1. BaSnBi [#63]: r²SCAN+rVV10 luminous transmittance T_lum for a 10 nm thin film 22 %
2. Li₄RhH₄ [#87]: r2SCAN luminous transmittance T_lum for a 10 nm thin film 82 %
3. Ca₂IrZnN [#123]: r2SCAN luminous transmittance T_lum for a 10 nm thin film 37 %
4. BaAuGa2 [R-3m]: r2SCAN luminous transmittance T_lum for a 10 nm thin film 46 %
5. SbAs₃ [#59]: r2SCAN luminous transmittance T_lum for a 10 nm thin film 14 %
6. Ir₂Te₂BrCl [#25]: r²SCAN+rVV10 luminous transmittance T_lum for a 10 nm thin film 52 %
7. Sc₄CSb₂N [#164]: r2SCAN luminous transmittance T_lum for a 10 nm thin film 33 %
8. Sr₂Au₃Sn [#25]: r2SCAN luminous transmittance T_lum for a 10 nm thin film 47 %
9. Sr₃Pd₂Au₂Ge₄ [#71]: r2SCAN luminous transmittance T_lum for a 10 nm thin film 36 %
10. SrCuP2 [Cmcm]: r2SCAN luminous transmittance T_lum for a 10 nm thin film 49 %
11. Mg₂Pt [#140]: r2SCAN luminous transmittance T_lum for a 10 nm thin film 36 %
12. SrPtAs [#194]: r2SCAN luminous transmittance T_lum for a 10 nm thin film 50 %
13. Sr₂PdZn₃ [#25]: r2SCAN luminous transmittance T_lum for a 10 nm thin film 40 %
14. LiRh [#187]: r2SCAN luminous transmittance T_lum for a 10 nm thin film 22 %
15. SrNi2Rh [R-3m]: r2SCAN luminous transmittance T_lum for a 10 nm thin film 28 %
16. Sr2PtAgN [P4/mmm]: r2SCAN luminous transmittance T_lum for a 10 nm thin film 45 %
17. CaNiGe [I41md]: r2SCAN luminous transmittance T_lum for a 10 nm thin film 32 %
18. SrMgPt₂Ge₂ [#164]: r2SCAN luminous transmittance T_lum for a 10 nm thin film 43 %
19. NaLiSn₂S₄ [#42]: r2SCAN luminous transmittance T_lum for a 10 nm thin film 71 %
20. arsenic monoselenide (AsSe) [#51]: r²SCAN+rVV10 luminous transmittance T_lum for a 10 nm thin film 53 %
21. Ca2IrBiN [P4/mmm]: r2SCAN luminous transmittance T_lum for a 10 nm thin film 44 %
22. BaAg6Sb2 [P4/mmm]: r2SCAN luminous transmittance T_lum for a 10 nm thin film 34 %
23. CaPt₂ZnSi₂ [#164]: r2SCAN luminous transmittance T_lum for a 10 nm thin film 35 %
24. SrPdGaAl [#160]: r2SCAN luminous transmittance T_lum for a 10 nm thin film 52 %
25. SrPtGe [#187]: r2SCAN luminous transmittance T_lum for a 10 nm thin film 44 %
26. aluminum diboride (AlB₂) [#191]: r2SCAN luminous transmittance T_lum for a 10 nm thin film 52 %
27. Sr₂Sn₃ [#71]: r2SCAN luminous transmittance T_lum for a 10 nm thin film 31 %
28. Mn2O2Se [I4/mmm]: r2SCAN luminous transmittance T_lum for a 10 nm thin film 58 %
29. NiOBr [P4/nmm]: r²SCAN+U+rVV10 luminous transmittance T_lum for a 10 nm thin film 68 %
30. BaGe₃ [#194]: r2SCAN luminous transmittance T_lum for a 10 nm thin film 26 %
31. KGe₂Cl₆ [#12]: r²SCAN+rVV10 luminous transmittance T_lum for a 10 nm thin film 88 %
32. TeSe [I4/m]: r²SCAN+rVV10 luminous transmittance T_lum for a 10 nm thin film 25 %